First-principles data

| Crystal | Space group | System | Theory | Remark | Result | observed |
|---|---|---|---|---|---|---|
| alpha-FeSO4 | Cmcm | - | PBEsol+U | - | maximum local spin moment 3.735 μB | ordered moment = 4.1 μB (CrVO4 type, for Fe) |
| trigonal Cd3HgS2Te2 | P3m1 | - | PET-MAD-S 1.6 (machine-learned potential) | - | ΔH_f -0.5 eV atom⁻¹ | - |
| InGaP2 | Pca21 | 2 + 2 superlattice | DFT (PBE) | - | V/N 23 A^3/atom | - |
| cubic BaTaO3 | Pm-3m | - | DFT (PBEsol) | - | V/N 14 A^3/atom | - |
| In2PSb | P-4m2 | - | PBE0 | - | calculated electronic band gap 0.9 eV | - |
| orthorhombic In2GaAlSb2As2 | Pmm2 | m/n superlattice, m = 2, n = 2 | r2SCAN meta-GGA | - | average electron effective mass 0.03 m₀ | - |
| H-phase Ti2AlC | - | - | MACE-MPA-0 (machine-learned potential) | - | V/N 14 A^3/atom | - |
| orthorhombic ZrTiGe2 | Pmma | - | DFT (PBEsol) | - | V/N 17 A^3/atom | - |
| CuAu-ordered Ga2SbAs | - | m/n superlattice, m = 1, n = 1 | DFT (PBEsol) | doubtful: the k-mesh, or the interpolation on it, may be too coarse | Debye temperature from elastic wave velocities 271.8 K | - |
| rutile TiO2 | P42/mnm | - | PET-OMat-S (machine-learned potential) | - | elastic tensor component C44 116.6 GPa; Poisson's ratio (Voigt–Reuss–Hill average) 0.275; longitudinal sound velocity v_l (polycrystalline) 9.307 km/s; isotropic aggregate V_S 5.185 km/s; Debye temperature from elastic wave velocities 780.0 K | C44 = 124.4 GPa (rutile, single crystal, 298 K, adiabatic), Poisson's ratio = 0.28 (rutile), longitudinal speed of sound = 9.2 km/s (rutile, polycrystal), transverse speed of sound = 5.138 km/s (rutile, single crystal, 298 K, Hill average from single-crystal constants, ultrasonic pulse), Debye temperature = 760 K (rutile) |
| monoclinic ZrTiSi2 | P21/m | m/n superlattice, m = 2, n = 2 | DFT (PBEsol) | - | density ρ 5.068 g cm⁻³; ⟨d_NN⟩ 2.529 Å; a-axis length 5.140 Å; lattice constant b 3.695 Å; c 6.738 Å; conventional-cell β 91.25 degrees | - |
| rhombohedral LiAgTa2O6 | R-3 | m/n superlattice, m = 2, n = 2 | DFT (PBE) | - | hole effective mass (harmonic mean over directions) 1.639 m₀ | - |